Computed values

| Crystal | Case | Theory | Remark | E(+1/-1) − EV, with EV of In0.5Ga0.5As [eV] |
|---|---|---|---|---|
| Ga dangling bond (backed by two As and one O) with an added S near the Al2O3/cation-terminated In0.5Ga0.5As(001) interface | distance into In0.5Ga0.5As from interface 1: 0.4 Å (upper cation-terminated (001) face of In0.5Ga0.5As, Al2O3 overlayer) | HSE06 | one site in one model; a lower structure may be missing; the passivant also bonds to other atoms; this method missed its lab check | 0.37 |